DFT results

## Ti2TaVSi4 (Pmmm)
PBE results
remark: doubtful: it includes the strain energy of another functional's geometry
energy of formation: -0.40 eV per atom

## MgZn₃S₂Se₂ (P3m1, #156)
LDA results
energy of formation: -0.90 eV per atom

## Sr2HfZrO6 (C2/m)
MACE-MPA-0+D3(BJ) (machine-learned potential) results
energy of formation: -3.57 eV per atom

## SiZr2TiO8 (I-4)
WC results
energy of formation: -3.33 eV per atom